Simulation summary

Calculations on WO5Te (space group Cc, monoclinic) with r2SCAN yield an average electron effective mass of 2.30 m_0.